According to r2SCAN+rVV10, SnSSe (S-Sn-Se from the top) on GaSe in the AbbA AcB stacking (stacking sequence read from the bottom up, capital letters denote anions, lattice-matched by strain) (remark: not checked against measurements) has an energy relative to AbbA BaC stacking of 69.99 meV per unit cell, an interlayer spacing between the facing atomic planes of 3.910 Å and an electrostatic potential step (vacuum above minus below) of -331.6 mV.